DFT results

Ni on an interstitial site at the Shockley partial with a 90° angle between Burgers vector and dislocation line in Si in Fd-3m (Burgers vector 1/6⟨112⟩, line along ⟨110⟩, glide plane (111), core structure: glide set, with the double-period reconstruction, one defect per 15.4 Å of line) was studied in HSE06 on r²SCAN geometries (remark: the same calculation in r2SCAN missed its lab check), where its dislocation binding energy for a Fermi level 0.09 eV above the valence band maximum, positive if attractive equals 0.58 eV and its dislocation binding energy for a Fermi level 0.97 eV above the valence band maximum, positive if attractive equals 0.58 eV.